r2SCAN+rVV10 gives MnNi<sub>2</sub>Al<sub>4</sub> (R-3m, no. 166) (remark: doubtful) a volume of 13.4 Å³ per atom.

DFT-PBEsol predicts that MnCoGe (I4mm) has a formation energy of -0.04 eV per atom.

DFT-PBEsol predicts that Hf<sub>2</sub>RuGe (P2<sub>1</sub>/m, no. 11) has a volume of 18.0 Å³ per atom.

DFT-r2SCAN predicts that CaTiAs2O8 (C2/m) has a volume of 13.1 Å³ per atom.

DFT-HSE06 predicts that RbBe<sub>4</sub>As<sub>3</sub> (P4/mmm, no. 123) has a computed band gap of 1.07 eV.

DFT-r2SCAN predicts that Ca<sub>8</sub>Zn<sub>6</sub>AlCd (Cmmm, no. 65) has a computed band gap of 0.00 eV.

DD-r2SCANH gives CClF<sub>3</sub> (Cmc2<sub>1</sub>, no. 36) (at 3 GPa) a computed band gap of 11.88 eV.

DFT-r2SCAN predicts that Ni<sub>4</sub>Au<sub>3</sub> (I4/mmm, no. 139) (remark: doubtful) has an elastic constant C44 of 58.15 GPa, a Poisson's ratio (Hill average) of 0.390, a longitudinal speed of sound in a polycrystal of 3.992 km/s, a transverse speed of sound in a polycrystal of 1.697 km/s and an elastic Debye temperature of 239.3 K.